Calculated properties

According to DFT-r2SCAN, Tl₃KF₄ (Pm) has an average distance from Tl to its 4 nearest neighbors of 2.576 Å.